DFT results

transition-state theory on RPBE//r2SCAN+rVV10 gives the etch step (*Ge)(*Si)(*SiCl)SiCl + HCl(g) → (*Si)(*SiCl)SiCl2 + *GeH (HCl breaking the Si-Ge back bond; Ge in place of one of the site's Si neighbours) on Si(100)(2×1) with two Cl atoms per dimer (one on each Si) (cell area 1.18 nm²) (remark: r2SCAN+rVV10 missed its lab check on barriers) a log10 of the rate of passage through the TS in s⁻¹ per free site from the gas-phase reactant at 1 Torr and 25 °C of -35.4, a log10 of the rate of passage through the TS in s⁻¹ per free site from the gas-phase reactant at 1 Torr and 250 °C of -19.0 and a log10 of the rate of passage through the TS in s⁻¹ per free site from the gas-phase reactant at 1 Torr and 600 °C of -10.1.